First-principles data

In2Ga3AlP6 in Cm | SCAN | hole mass (harmonic mean over directions): 0.313 m_e
Cs2VPbBr6 in Fm-3m | PET-OMat-S (machine-learned potential) | shear modulus (Hill average): 10.92 GPa | Young's modulus (Hill average): 28.26 GPa | elastic constant C11: 48.53 GPa | elastic constant C12: 9.93 GPa | elastic constant C44: 7.32 GPa
Zn2PCl in P3m1, +1.5% biaxial strain in the (0001) plane | PBE+D3(BJ) | volume: 22.5 Å³ per atom
InGaS2 in P-3m1, -0.75% biaxial strain in the (0001) plane | PBE+D3(BJ) (remark: doubtful) | mean electronic relative permittivity: 6.796 | long-wavelength refractive index (mean over directions): 2.607
GeBiGaTe4 in I-4m2 | PBEsol | density of states within about 0.2 eV of the Fermi level: 0.559 states/eV per atom
Li2AuTl in F-43m | PBEsol | calculated band gap: 0.00 eV
19H-SiC, -1.2% biaxial strain in the (0001) plane | Vashishta (force field) | energy relative to the unstrained cell: 4.354 meV/atom | mean in-plane stress, positive in tension: -5.779 GPa
beta-Ca3Al2N4, +2% uniaxial strain along [001], other dimensions held | PBE | energy relative to the unstrained cell: 2.689 meV/atom | uniaxial stress, positive in tension: 3.291 GPa